Crystal  Symmetry  Case  Functional  Remark  Result  experiment
freestanding (011)-oriented ZrO2 thin film 6 cation layers thick, cut from the ferroelectric orthorhombic Pca2_1 phase  -  polar axis along c, 3 H2O adsorbed on each surface and 1 H⁺ transferred from the positive to the negative surface per 38 Å² cell  LDA on r²SCAN+rVV10 geometries  not checked against measurements  surface energy (mean of both faces, relative to the crystal and free H2O at 0 K) -0.5 J/m2; energy relative to the bulk monoclinic (P21/c) phase and free H2O at 0 K -154.5 meV per cation  -
Co(20-21)  P63/mmc  unreconstructed stepped surface, (10-10) terraces with closely spaced top two planes, PBEsol minimum-energy edge termination with 8-fold coordinated Co as its least coordinated atom  PBEsol  not checked against measurements  surface energy 2.9 J/m2  Co (Fm-3m): mean surface energy = 1.95 J/m² (solid at melting point)
a free-standing (100) film of 6 cation layers cut from non-polar orthorhombic (Pbcn) Hf0.5Zr0.5O2  -  indexed on a 4.9 × 5.7 × 5.2 Å cell, Hf and Zr in alternate planes, with 1 × (O replaced by NH) on each face per 30 Å² cell  HSE06 on r²SCAN+rVV10 geometries  not checked against measurements; it may have no barrier to the lower form; only metastable  surface energy (mean of both faces, relative to the crystal and free NH3 and H2O at 0 K) 2.5 J/m2; energy relative to the bulk monoclinic (P21/c) phase and free NH3 and H2O at 0 K 852.5 meV per cation  -
substrate-free HfO2 film 5 cation layers thick, cut parallel to the (211) plane of the antipolar Pbca crystal  -  indexed with a = 10.0 Å, b = 5.2 Å, c = 5.0 Å, clean slab biaxially strained by +3%  r²SCAN+rVV10  not checked against measurements; it may have no barrier to the lower form; only metastable  surface energy (mean of both faces, relative to the equally strained crystal) 1.7 J/m2; energy relative to the bulk monoclinic (P21/c) phase without strain 611.2 meV per cation; energy above the lowest structure found for this film 43 meV per cation; magnitude of the difference between its faces' vacuum levels 0.70 eV  -